formula	space group	case	functional	remark	result
beta-MoMgO$_4$	-	self-trapped hole polaron	r2SCAN	-	polaron binding energy 0.75 eV; trap level above the valence band edge 2.33 eV; strain energy of the distorted lattice 1.58 eV; hopping activation energy E$_a$ 0.40 eV
cubic zinc beryllium telluride Zn$_3$BeTe$_4$	No. 215	self-trapped hole polaron	r2SCAN+rVV10	no self-trapped carrier was found	polaron binding energy 0.00 eV
monoclinic Mo$_2$YSbO$_9$	No. 15	small electron polaron	r2SCAN	-	polaron binding energy 0.73 eV; level position below the CBM 1.78 eV; strain energy of the distorted lattice 1.05 eV; hopping activation energy E$_a$ 0.36 eV
tetragonal In$_2$TeSe$_2$	No. 109	small electron polaron	r2SCAN+rVV10	no self-trapped carrier was found	polaron binding energy 0.00 eV
monoclinic barium bismuth oxide BaBi$_2$O$_4$	No. 12	small electron polaron	r2SCAN+rVV10	no self-trapped carrier was found	polaron binding energy 0.00 eV
Bi2GeO5	Cmc21	self-trapped electron	r2SCAN	no self-trapped carrier was found	polaron binding energy 0.00 eV
NiAs-type BaO	No. 194	self-trapped hole polaron	r2SCAN	-	polaron binding energy 0.19 eV; trap level above the valence band edge 1.10 eV; strain energy of the distorted lattice 0.91 eV
antiperovskite BiCa$_3$N	No. 221	small electron polaron	r2SCAN	no self-trapped carrier was found	polaron binding energy 0.00 eV
monoclinic rhenium iodide ReI$_3$	No. 11	small electron polaron	r2SCAN+rVV10	no self-trapped carrier was found	polaron binding energy 0.00 eV
tetragonal FeAl$_3$ intermetallic	No. 136	self-trapped hole polaron	r2SCAN	no self-trapped carrier was found	polaron binding energy 0.00 eV
θ-Al$_2$O$_3$	-	self-trapped hole polaron	r2SCAN	-	polaron binding energy 0.68 eV; trap level above the valence band edge 2.07 eV; strain energy of the distorted lattice 1.39 eV
trigonal calcium bismuth selenide Ca$_2$Bi$_2$Se$_5$	No. 164	self-trapped hole polaron	r2SCAN+rVV10	no self-trapped carrier was found	polaron binding energy 0.00 eV
chalcopyrite ZnGeAs$_2$	-	self-trapped hole polaron	r2SCAN	no self-trapped carrier was found	polaron binding energy 0.00 eV
C10H10N2S6Zn	C2/c	self-trapped electron	r2SCAN+rVV10	-	polaron binding energy 0.55 eV; level position below the CBM 1.45 eV; strain energy of the distorted lattice 0.90 eV
CuPt-ordered GaAlAs2	R3m	self-trapped electron	r2SCAN	no self-trapped carrier was found	polaron binding energy 0.00 eV
y-Y$_2$Si$_2$O$_7$	-	small electron polaron	r2SCAN	-	polaron binding energy 0.76 eV; level position below the CBM 3.45 eV; strain energy of the distorted lattice 2.69 eV; hopping activation energy E$_a$ 0.76 eV